DFT results

[HSE] LuSn2, (001)-oriented film, thickness ≈ 8 Å, Sc substituted for the outermost Lu: work function = 4.06 eV